Computed values

1. Mg2Ag5In3 (C2/m): r2SCAN free-carrier plasma energy without interband screening 6.25 eV, minimum Drude plasma frequency over polarization directions 5.38 eV, lowest plasmon frequency 9.53 eV, −ε′/ε″ (633 nm) 0.78, solar-weighted absorptance of an optically thick sample 23 %, visible transmittance T$_{vis}$ at a film thickness of 10 nm 17 %
2. TlHBr (#71): r2SCAN+rVV10 hole effective mass along the a axis 0.44 m₀, hole effective mass along [010] 0.56 m₀, c-axis hole effective mass 23 m₀